compound  space group  system  theory  remark  calculated band gap [eV]
Fe5Sn2Si  Cmmm  +3% [010] uniaxial strain, lateral dimensions fixed  r2SCAN meta-GGA  not the ground state; doubtful: it relaxed to a cell whose proportions differ from the given one's by over 8%  0.00
CaRuO4  I41/amd  -  DFT-LDA  -  0.33